Formula & Space group & Theory & Remark & Result \\
\hline
FeSi₃ & Cmce, orthorhombic & r2SCAN & - & volume per atom 13 A^3/atom \\
Ti₅Si₂O & Pnma, orthorhombic & r2SCAN & - & ρ_calc 4.63 g cm⁻³; energy above the convex hull of competing phases 48 meV/atom; E_coh 5.67 eV per atom; Fermi-level density of states 0.46 per eV per atom \\
BiV₃Zr₂ & P6₃/mmc, hexagonal & r2SCAN & the magnetic order is undecided & total magnetic moment per atom 0.1 μB/atom \\
ZrGe₂ & Cmcm, orthorhombic & r2SCAN & - & E_f -0.6 eV per atom \\